{"formula": "Cd3Ga2GeO8", "sg": "#8", "xc": "DFT (LDA)", "mean distance from Ga to its 6 nearest neighbours [Å]": 2.065}
{"formula": "AlGa3H12", "sg": "R-3m", "xc": "DFT-PBE", "remark": "doubtful", "mean distance from Ga to its 6 nearest neighbours [Å]": 1.750}
{"formula": "Sc4InGa3N8", "sg": "#10", "xc": "DFT-PBEsol", "mean distance from Ga to its 6 nearest neighbours [Å]": 2.192}
{"formula": "Sc2Nb2Al3GaSb4", "sg": "#8", "xc": "DFT-PBEsol", "mean distance from Ga to its 6 nearest neighbours [Å]": 2.830, "mean distance from Al to its 6 nearest neighbours [Å]": 2.815}